DFT results

* layered hexagonal ZnO (layers constrained to be planar) with 50% of all cations replaced by Mg, exclusively in alternate basal planes, stress-free, Zn24Mg24O48 cell: HSE06 on r2SCAN+rVV10 geometries (remark: not checked against measurements) energy difference from the wurtzite phase, E − E_wurtzite 27.2 meV per formula unit
* indium-doped AlN, rocksalt phase, doping level 16.7% of cation sites, stress-free, one quasi-random Al40In8N48 cell: PBEsol (remark: the same calculation in r2SCAN+rVV10 missed its lab check) energy difference from the wurtzite phase, E − E_wurtzite 388.9 meV per formula unit
* layered hexagonal GaN co-doped with 25 cat% Zn and 25 cat% Zr, held flat, stress-free, one quasi-random Ga24Zn12Zr12N48 cell: r2SCAN (remark: not checked against measurements) energy difference from the wurtzite phase, E − E_wurtzite 199.5 meV per formula unit
* layered hexagonal GaN (held flat) where O fills 12.5% of the anion sites and compensating vacancies fill 4.17% of the cation sites, stress-free, Ga46N42O6 cell: r2SCAN+rVV10 (remark: not checked against measurements) energy difference from the wurtzite phase, E − E_wurtzite 429.3 meV per formula unit
* (Li, V)-codoped AlN in the rocksalt structure (4.17% and 4.17% of cation sites, respectively), stress-free, one quasi-random Al44Li2V2N48 cell: r2SCAN (remark: the same calculation in r2SCAN+rVV10 missed its lab check) energy difference from the wurtzite phase, E − E_wurtzite 287.1 meV per formula unit
* zinc-blende GaN doped with 6.25% Zn on the cation sublattice and compensated by 2.08% vacancies on the N sublattice, stress-free, one quasi-random Ga45Zn3N47 cell: LDA (remark: not checked against measurements) energy difference from the wurtzite phase, E − E_wurtzite -1.3 meV per formula unit
* planar-constrained hexagonal h-AlN with 33.3% of the cations replaced by Cr, stress-free, one quasi-random Al32Cr16N48 cell: PBEsol (remark: not checked against measurements; a structure has almost no gap, so the k-mesh may be too coarse; an electronic state is unsure; sensitive to the k-mesh or electronic state) energy difference from the wurtzite phase, E − E_wurtzite 20.7 meV per formula unit
* Be/Hf co-doped zinc-blende AlN (16.7% Be and 16.7% Hf, as fractions of cation sites), stress-free, one quasi-random Al32Be8Hf8N48 cell: LDA (remark: not checked against measurements; sensitive to the k-mesh or electronic state) energy difference from the wurtzite phase, E − E_wurtzite 58.4 meV per formula unit
* rock salt GaN with Li on 4.17% of the cation sites and Zr on 8.33% of the cation sites, stress-free, one quasi-random Ga42Zr4Li2N48 cell: r2SCAN+rVV10 (remark: this method missed its lab check) energy difference from the wurtzite phase, E − E_wurtzite 669.2 meV per formula unit
* zinc-blende Zn0.67Mg0.33O doped with 4.17% Na on the cation sublattice and compensated by 2.08% vacancies on the O sublattice, stress-free, one quasi-random Zn30Mg16Na2O47 cell: PBEsol (remark: not checked against measurements) energy difference from the wurtzite phase, E − E_wurtzite 30.9 meV per formula unit
* (Ca, Zr)-codoped GaN in the rocksalt structure (12.5% and 12.5% of cation sites, respectively), stress-free, one quasi-random Ga36Ca6Zr6N48 cell: HSE06 on r2SCAN+rVV10 geometries (remark: the same calculation in r2SCAN+rVV10 missed its lab check) energy difference from the wurtzite phase, E − E_wurtzite 515.9 meV per formula unit
* ZB Al0.67Sc0.33N containing 33.3% gallium (cation basis), stress-free, one quasi-random Sc16Al16Ga16N48 cell: HSE06 on r2SCAN+rVV10 geometries (remark: not checked against measurements) energy difference from the wurtzite phase, E − E_wurtzite 81.7 meV per formula unit
* scandium-doped GaN, rocksalt phase, doping level 45.8% of cation sites, stress-free, one quasi-random Ga26Sc22N48 cell: HSE06 on r2SCAN+rVV10 geometries (remark: the same calculation in r2SCAN+rVV10 missed its lab check) energy difference from the wurtzite phase, E − E_wurtzite 241.8 meV per formula unit
* ZB ZnO containing 25% cadmium (cation basis), stress-free, one quasi-random Zn36Cd12O48 cell: r2SCAN (remark: not checked against measurements) energy difference from the wurtzite phase, E − E_wurtzite 22.6 meV per formula unit
* Zn/Ta co-doped zinc-blende GaN (4.17% Zn and 2.08% Ta, as fractions of cation sites), stress-free, one quasi-random Ga45Zn2TaN48 cell: HSE06 on r2SCAN+rVV10 geometries (remark: not checked against measurements) energy difference from the wurtzite phase, E − E_wurtzite 28.6 meV per formula unit
* ZB ZnO containing 33.3% beryllium (cation basis), stress-free, one quasi-random Zn32Be16O48 cell: r2SCAN (remark: not checked against measurements) energy difference from the wurtzite phase, E − E_wurtzite 3.4 meV per formula unit
* zinc blende AlN with Mg on 25% of the cation sites and Hf on 25% of the cation sites, stress-free, one quasi-random Al24Mg12Hf12N48 cell: LDA (remark: not checked against measurements) energy difference from the wurtzite phase, E − E_wurtzite 91.7 meV per formula unit
* beryllium-doped Zn0.67Mg0.33O, rocksalt phase, doping level 8.33% of cation sites, stress-free, one quasi-random Zn28Mg16Be4O48 cell: r2SCAN (remark: the same calculation in r2SCAN+rVV10 missed its lab check) energy difference from the wurtzite phase, E − E_wurtzite 113.3 meV per formula unit
* vacancy-compensated Hf-doped zinc-blende Al0.75Sc0.25N (Hf on 12.5% and vacancies on 4.17% of cation sites), stress-free, one quasi-random Al28Sc12Hf6N48 cell: LDA (remark: not checked against measurements) energy difference from the wurtzite phase, E − E_wurtzite 160.6 meV per formula unit
* nonpolar layered hexagonal Al0.75Sc0.25N with its layers held flat and magnesium substituting for 4.17% of the cations and oxygen for 4.17% of the anions, stress-free, one quasi-random Al34Sc12Mg2N46O2 cell: PBEsol (remark: not checked against measurements) energy difference from the wurtzite phase, E − E_wurtzite 72.9 meV per formula unit
* planar-constrained hexagonal h-AlN with 50% of the cations replaced by Ga, stress-free, one quasi-random Al24Ga24N48 cell: LDA (remark: not checked against measurements) energy difference from the wurtzite phase, E − E_wurtzite 374.4 meV per formula unit
* rock salt Al0.67Sc0.33N with B on 16.7% of the cation sites, stress-free, one quasi-random Al24Sc16B8N48 cell: PBEsol (remark: the same calculation in r2SCAN+rVV10 missed its lab check) energy difference from the wurtzite phase, E − E_wurtzite 77.6 meV per formula unit
* planar-constrained hexagonal h-GaN with 16.7% of the cations replaced by In, stress-free, one quasi-random Ga40In8N48 cell: r2SCAN (remark: not checked against measurements) energy difference from the wurtzite phase, E − E_wurtzite 462.9 meV per formula unit
* zinc blende GaN with Sr on 8.33% of the cation sites and Ti on 8.33% of the cation sites, stress-free, one quasi-random Ga40Sr4Ti4N48 cell: LDA (remark: not checked against measurements) energy difference from the wurtzite phase, E − E_wurtzite 12.9 meV per formula unit